Calculated properties

Crystal  Space group  System  Method  Remark  Result
amorphous In-Zn oxide (In:Zn = 1:1)  -  Zn atom (bonded to 4 O; 3.62 Å from the defect) at interstitial H (charge -1; as a hydroxyl; nearest metals In at 2.5 Å, In at 2.7 Å, In at 2.8 Å, In at 2.8 Å and In at 3.1 Å)  LAK on r2SCAN geometries  such values missed their lab check; a learned potential made the glass; it may ionize in a larger cell; metals trap two of the electrons, and in HSE06 such forms are almost never as stable as charge +1  quadrupole coupling C_Q of ⁶⁷Zn 22.5 MHz
BaF2(111)  -  reaction Ba* + 2 F* + H2(g) → Ba vacancy + BaHF(g) + HF(g) at a top Ba atom (originally bonded to 7 F), 1.48 nm² cell  HSE06-D3(BJ)//r2SCAN+rVV10  r2SCAN+rVV10 missed its lab check on which materials etch  overall reaction energy per atom removed 8.09 eV
clean (111) surface of copper  -  C atom (in a molecule with no bond to the surface; bonded to 2 H, N and C; one of 3 alike) of intact adsorbed NEt3, adsorption density 1.14 nm⁻²  RPBE ΔSCF on r2SCAN+rVV10 geometries  its lab check passed, but had no case like this; a charge-transfer final state, so the main line may lie higher  core-level C 1s binding energy (from the Fermi level, calibrated to one measured line) 285.34 eV
4H-SiC  P63mc  vacancy of Si next to interstitial F, in its lowest form at each charge  HSE06 hybrid DFT  the spin is unsure; not checked against measurements  lowest principal value of the elastic dipole (positive if it expands the crystal) (charge -1, Fermi level at the valence band top) 7.5 eV; middle principal value of the elastic dipole (positive if it expands the crystal) (charge -1, Fermi level at the valence band top) 9.8 eV; highest principal value of the elastic dipole (positive if it expands the crystal) (charge -1, Fermi level at the valence band top) 14.0 eV